{"compound": "CoAu2CuSn4", "space_group": "#156", "method": "MS1", "remark": "doubtful: it includes the strain energy of another functional's geometry", "energy of formation [eV/atom]": -0.18}